| Compound | Space group | Case | Functional | Remark | Result |
|---|---|---|---|---|---|
| Co3NiBe4 | Im-3m | - | r2SCAN | - | K$_0$ 212 GPa |
| MgGeS$_2$ | R$\bar{3}$m | - | r2SCAN | - | formation energy from the elements -0.85 eV/atom |
| LaNiO$_3$ | P2$_1$/c | - | r2SCAN | the magnetic order is undecided | maximum atomic magnetic moment μ$_{max}$ 0.83 μ_B; magnetisation μ$_{0M}$ 0.00 T; ferromagnetic stabilization energy relative to the lowest competing magnetic order -1 meV per magnetic atom |
| AlOI | Pca21 | - | HSE06+D3 | - | net magnetization 0.00 μB/atom |
| SnNbO$_3$F | P2$_1$/c | (1 0 0) surface | r2SCAN+rVV10 | - | ionization potential 6.47 eV |
| Cs3WAsSe3 | Pnma | neutral Se vacancy | r2SCAN | - | change in total cell magnetization due to one vacancy 0.00 μ_B |
| CsTh$_2$As$_3$ | P$\bar{3}$m1 | - | rev-vdW-DF2 | - | mass per unit volume 7.01 g cm⁻³ |
| TiBeSi | P6$_3$/mmc | (10$\bar{1}$4) surface | r2SCAN | - | surface formation energy 1.96 J/m^2 |
| rock-salt MgSe | Fm-3m | - | r2SCAN | - | net magnetization 0.00 μB/atom |
| Ta$_5$PtZn$_2$ | P$\bar{4}$m2 | (1 1 1) surface | r2SCAN | - | surface formation energy 2.34 J/m^2 |
| ordered In$_{0.5}$Ga$_{0.5}$Te | P6$_3$mc | - | HSE06 | - | formation energy from the elements -0.44 eV/atom |
| Na$_2$CuAs | Cmcm | - | r2SCAN | - | mass per unit volume 3.70 g cm⁻³; E$_{compound}$ − E$_{competing}$ phases -30 meV atom⁻¹; cohesive energy 2.70 eV/atom |
| NaCl-type manganese mononitride | - | (1 1 0) surface | r2SCAN | on (110), O next to Mn, H to Mn and N | ΔE‡_diss(H$_2$O*, r²SCAN) 0.14 eV; H$_2$O dissociation TS energy (r2SCAN) -0.54 eV |
| Hf$_6$OsTe$_2$ | P$\bar{6}$2m | - | r2SCAN | - | average surface energy of the equilibrium crystal shape 1.34 J/m^2; relative area of the most exposed facet family in the Wulff construction 54 %; flatness of the Wulff polyhedron 1; elongation of the Wulff shape 1.42; sphericity Ψ of the equilibrium particle shape 0.93; energy of formation for a particle 5 nanometres in size -0.269 eV/atom |
| CuAl | Pmma | (1 1 1) surface | r2SCAN | - | surface formation energy 1.14 J/m^2 |
| lithium metagermanate | Cmc2$_1$ | - | r2SCAN | - | rigidity modulus 45 GPa; Young's modulus E 112 GPa |